Computed values

Compound, Space group, System, Theory, Atomic volume [A^3/atom]
trigonal ordered Mg0.25Zn0.75O, No. 156, -1.5% biaxial strain in the (10-10) plane, PBEsol, 11.7
cubic Li3Cd, No. 225, -, MACE-MPA-0 (machine-learned potential), 18.7